DFT (r2SCAN) predicts that In2Tl (space group #191) (at the lattice parameters of TlBi2) (remark: doubtful: differences from other cells or methods may come from unequal k-meshes, smearings or other settings) has a frequency of the lowest Γ-point optical mode (negative values denote imaginary frequencies) of 27.81 cm^-1. DFT (PBEsol) gives MgCdIn4O8 (space group F-43m) a unit-cell parameter a of 9.089 Å, a D_calc of 6.405 g cm⁻³ and a mean NN distance of 2.134 Å. PET-OMat-S (machine-learned potential) predicts that Hf6NiSb2 (space group P-62m) has a volume per atom of 20.8 Å³/atom. PET-OMAD-S (machine-learned potential) gives Ga2InY3N6 (space group #156) (remark: without LO-TO splitting) a maximum zone-center phonon frequency (no LO-TO splitting) of 662 cm^-1.